| Crystal | Symmetry | Case | Functional | Remark | Highest optical phonon frequency at Γ [1/cm] |
|---|---|---|---|---|---|
| Rb₂InGaSe₄ | No. 121 | - | DFT-PBEsol | without LO-TO splitting | 248 |
| ordered Mg₀.₅Zn₀.₅O | No. 166 | uniaxially strained by -2% along [11̄00] | DFT-PBEsol | without LO-TO splitting | 542 |
| YSc₂N₃ | No. 12 | +1.5% equibiaxial strain in (001) | DFT-PBE | without LO-TO splitting | 583 |
| GaAlAsSb | P3m1 | +0.8% uniaxial strain along [0001] | DFT-PBE | without LO-TO splitting | 310 |
| CuIn₂SbS₂ | No. 119 | - | DFT-PBEsol | without LO-TO splitting | 285 |
| ordered InP₀.₄As₀.₆ | No. 160 | - | PET-OMAD-S (machine-learned potential) | without LO-TO splitting | 319 |
| Hf₂Ag | No. 139 | - | DFT (LDA) | without LO-TO splitting | 163 |
| ScNbGa₂ | No. 123 | - | PET-OMat-S (machine-learned potential) | without LO-TO splitting | 239 |
| SnGeSi₄ | No. 156 | - | DFT-r2SCAN | without LO-TO splitting | 480 |
| TeSeMoO₉ | No. 38 | - | MACE-MPA-0 (machine-learned potential) | without LO-TO splitting | 810 |
| zinc-blende MgSe | F-43m | - | DFT (LDA) | without LO-TO splitting | 279 |
| TiSi | No. 65 | uniaxially strained by +1.6% along [001] | PET-MAD-S 1.6 (machine-learned potential) | without LO-TO splitting | 351 |